Calculated properties

Crystal  Space group  Case  Method  Remark  Result
Rh2FeSi  P4/mmm  -  r2SCAN  -  spectral reflectance R(λ) at 450 nm 47 %; spectral reflectance R(λ) at 550 nm 49 %; spectral reflectance R(λ) at 633 nm 53 %; spectral reflectance R(λ) at 650 nm 54 %
La3RuTe2  I4/mmm  -  r2SCAN+rVV10  -  compression modulus 53 GPa
Y2Ga8Al  P4/mmm  -  r2SCAN  -  unscreened intraband plasma energy 5.64 eV; minimum unscreened plasma energy over polarizations 5.52 eV; lowest plasmon energy 14.11 eV; plasmonic quality factor −ε_1/ε_2 at 633 nm 0.67; solar energy absorption of an opaque layer 24 %; luminous transmittance of a 10 nm thick film 14 %
Rb2PbNpBr8  P2/m  -  r2SCAN+U  -  mean Bader atomic volume of rubidium 29.8 Å3; mean Bader atomic volume of lead 26.8 Å3; mean Bader atomic volume of neptunium 19.8 Å3; mean Bader atomic volume of bromine 43.9 Å3
hexagonal LaRh6Ge3Si  P-6m2, #187  -  r2SCAN  -  unscreened intraband plasma energy 3.23 eV; minimum unscreened plasma energy over polarizations 3.09 eV; lowest plasmon energy 17.49 eV; solar energy absorption of an opaque layer 45 %; luminous transmittance of a 10 nm thick film 22 %; width of the energy range where the principal components of Re ε differ in sign 0.00 eV
Ba2LaVO6  Fm-3m  -  r2SCAN  -  distance to the convex hull 157 meV/atom; E_coh per atom 6.06 eV atom⁻¹; density 6.11 g cm⁻³
orthorhombic V2MoRh  Cmcm, #63  -  r2SCAN  -  V/N 13.9 Å³ per atom
RaLaBr5  C2/c  -  r2SCAN+rVV10 shifted to the HSE06 gap  -  energy at which direct absorption first reaches 1 per micrometre 4.63 eV; calculated onset energy in excess of the band gap E_g 0.11 eV; energy at which direct absorption first reaches 10 per micrometre 4.97 eV; coefficient of direct absorption for 589 nm light 0.00 per μm; ideal solar cell efficiency for a 0.5 μm thick absorber with direct absorption only 0.0 %
orthorhombic FrY2F7  Cmmm, #65  -  r2SCAN + spin-orbit coupling  -  magnitude of the valence-band spin splitting 0.00 meV; α (VB spin splitting) 0.00 eV Å; CB spin splitting 0.00 meV; conduction-band spin-splitting coefficient α 0.00 eV Å
trigonal Y2C  P-3m1, #164  -  r2SCAN+rVV10  metallic, and in good metals electrons carry most of the heat  K/G 2.47; P-wave velocity V_P 4.62 km s⁻¹; transverse elastic wave velocity v_t 2.37 km s⁻¹; Debye sound velocity v_D 2.65 km s⁻¹; Debye temp. 277 K; minimum lattice thermal conductivity κ_min 0.64 W m-1 K-1
cubic K3BiO3  I-43m, #217  -  HSE06  -  calculated smallest direct gap 4.10 eV; calculated band-gap energy (incl. SOC) 3.93 eV; calculated SOC-corrected minimum direct gap 3.96 eV
triclinic La5GdN6  P1, #1  -  r2SCAN  -  distance between the nearest gadolinium and nitrogen atoms 2.35 angstrom; distance between the nearest lanthanum and nitrogen atoms 2.47 angstrom
orthorhombic MgCuAs  Pnma, #62  -  HSE06  -  calculated band-gap energy 0.44 eV
orthorhombic TaIrAu  Imm2, #44  -  r2SCAN  -  unscreened intraband plasma energy 4.60 eV; minimum unscreened plasma energy over polarizations 2.65 eV; lowest plasmon energy 14.03 eV; interband transition threshold 0.41 eV; solar energy absorption of an opaque layer 47 %; luminous transmittance of a 10 nm thick film 19 %
monoclinic RhGeS  P2_1, #4  -  r2SCAN  -  m_e* 1.70 m_e
orthorhombic RbLi2Br3  Immm, #71  -  r2SCAN+rVV10  -  mean Bader atomic volume of rubidium 28.2 Å3; mean Bader atomic volume of lithium 3.9 Å3; mean Bader atomic volume of bromine 41.8 Å3
orthorhombic NbCoB3  Cmcm, #63  -  r2SCAN  -  real dielectric function ε_1(633 nm) 0.96; imaginary part of the dielectric constant at a wavelength of 633 nm 26
hexagonal PuRu3B2  P6/mmm, #191  99Ru Mössbauer spectrum  r2SCAN  -  Ru isomer shift relative to Ru metal -0.16 mm/s; Mössbauer quadrupole coupling of ruthenium 0.74 mm/s; electric field gradient (EFG) V_zz at ruthenium nuclei 9.52 ×10²¹ V/m²; electric field gradient asymmetry η at the ruthenium nucleus 0.36
Mg4MnTe4Se  I-4  -  r2SCAN+rVV10 shifted to the HSE06 gap  -  static refractive index n(0) 2.26; high-frequency dielectric constant ε_∞ 5.12; refractive index at 589 nm 2.39; long-wavelength refractive-index anisotropy 0.002; birefringence at 589 nm 0.004; Abbe number (ν_d) 13
trigonal ScCu8Ga3  P3m1, #156  -  r2SCAN  -  CIELAB lightness L* 88; color coordinate a* -3; CIELAB yellow-blue coordinate b* 6; C*_ab 6
Sc2Ta4Zn3C3  C2/c  -  r2SCAN  -  (ρλ)_max (worst transport axis) 31.9 ×10⁻¹⁶ Ω m²
Sb8Se3S9  P-1  -  r2SCAN+rVV10  -  mean Bader atomic volume of antimony 22.4 Å3; mean Bader atomic volume of selenium 29.4 Å3; mean Bader atomic volume of sulfur 26.7 Å3
orthorhombic Ag2CuBrCl2  Cmc2_1, #36  -  r2SCAN+rVV10  -  distance between the nearest copper and chlorine atoms 2.28 angstrom; distance between the nearest copper and bromine atoms 2.40 angstrom; distance between the nearest silver and chlorine atoms 2.59 angstrom
orthorhombic C10H10F6N2Ti  Ibam, #72  -  r2SCAN+rVV10  -  V/N 9.2 Å³ per atom